Calculated properties

Within r²SCAN, rhombohedral distrontium nitride (Sr₂N) in #166 (r2SCAN structure) (remark: without dispersion, so weakly bound layers or chains may lie too far apart) is found to have a ⟨vF⟩ of 5.20 ×10⁵ m/s.

rhombohedral Rh₃InPbS₂ in #166 (r2SCAN structure) was studied in LAK, where its ⟨vF⟩ equals 3.94 ×10⁵ m/s.

hexagonal YNi₃Ga₂ in #191 (r2SCAN structure) was studied in HSE06, where its ⟨vF⟩ equals 6.37 ×10⁵ m/s.

hexagonal Zr₅SiSb₃ in #193 (r2SCAN structure) was studied in r²SCAN, where its ⟨vF⟩ equals 3.89 ×10⁵ m/s.

Within PBEsol, orthorhombic Re₂P in #62 (r2SCAN structure, axes b < a < c) is found to have a ⟨vF⟩ of 4.89 ×10⁵ m/s.

Within LAK, orthorhombic TaOsTe₄ in #31 (r2SCAN structure, axes a < b < c) (remark: without dispersion, so weakly bound layers or chains may lie too far apart) is found to have a ⟨vF⟩ of 3.13 ×10⁵ m/s.

Within PBEsol, hexagonal Nb₅Si₃B in #193 (r2SCAN structure) is found to have a ⟨vF⟩ of 3.86 ×10⁵ m/s.

Within r²SCAN, cubic ScRu₃C in #221 (r2SCAN structure) is found to have a ⟨vF⟩ of 5.05 ×10⁵ m/s.

cubic Pt₃Bi₂S₂ in #199 (r2SCAN structure) was studied in r²SCAN, where its ⟨vF⟩ equals 6.67 ×10⁵ m/s.

trigonal LiTi₃S₆ in #164 (r2SCAN structure) was studied in PBEsol (remark: without dispersion, so weakly bound layers or chains may lie too far apart), where its ⟨vF⟩ equals 3.31 ×10⁵ m/s.

Within PBEsol, orthorhombic IrCuAl₂ in #67 (r2SCAN structure, axes a < c < b) is found to have a ⟨vF⟩ of 5.46 ×10⁵ m/s.

Within HSE06, orthorhombic TaReSi in #46 (r2SCAN structure, axes c < a < b) is found to have a ⟨vF⟩ of 4.48 ×10⁵ m/s.